First-principles data

trigonal K3Nb3O6(BO3)2 (space group P31m, trigonal) by r2SCAN -> electrons per atom (filled shells, K 3p) 6.0, band centre from the valence band top (filled shells, K 3p) -11.39 eV, electrons per atom (filled shells, Nb 4d) 2.5, band centre from the valence band top (filled shells, Nb 4d) -3.60 eV, electrons per atom (filled shells, B 2p) 1.1, band centre from the valence band top (filled shells, B 2p) -4.33 eV
cubic Ta2MnRu (space group Fm-3m, cubic) by r2SCAN (remark: metallic, and in good metals electrons carry most of the heat) -> bulk over shear modulus 2.51, longitudinal sound speed 5.30 km/s, transverse sound speed 2.70 km/s, mean sound speed 3.03 km/s, Debye temperature 366 K, minimum lattice thermal conductivity 0.98 W/(m K)
Na2MnSnSe4 (space group I-4) by r2SCAN+rVV10 shifted to the HSE06 gap -> calculated onset above band gap 0.07 eV, onset of direct absorption at 10 per μm 2.62 eV, direct absorption at 589 nm 0.00 per μm, efficiency of an ideal solar cell 0.5 μm thick by direct absorption 16.0 %
monoclinic Li2Nb4O11 (space group C2/c, monoclinic) by r2SCAN -> shear modulus 52.4 GPa, Young's modulus 141 GPa, Poisson ratio 0.34, density 4.54 g/cm³, hydrostatic bulk modulus 144 GPa, universal anisotropy index 3.1
MoMn3Pd12 (space group P4/mmm) by r2SCAN -> electrons per atom (filled shells, Mo 4d) 5.0, band centre from the Fermi level (filled shells, Mo 4d) -3.12 eV, electrons per atom (filled shells, Mn 3d) 5.4, band centre from the Fermi level (filled shells, Mn 3d) -2.91 eV, electrons per atom (filled shells, Pd 4d) 9.3, band centre from the Fermi level (filled shells, Pd 4d) -2.87 eV
SrMg9Ga2 (space group I41/amd) by r2SCAN -> mean Bader basin volume (Sr) 23.7 Å³, mean Bader basin volume (Mg) 14.2 Å³, mean Bader basin volume (Ga) 56.4 Å³
cubic MgZrIrPt (space group F-43m, cubic) by r2SCAN -> interband ε2 (3 eV) 13, interband ε2 (5 eV) 12
triclinic V4W2Al3 (space group P-1, triclinic) by r2SCAN (remark: metallic, and in good metals electrons carry most of the heat) -> bulk over shear modulus 2.04, longitudinal sound speed 6.10 km/s, transverse sound speed 3.32 km/s, mean sound speed 3.70 km/s, Debye temperature 453 K, minimum lattice thermal conductivity 1.2 W/(m K)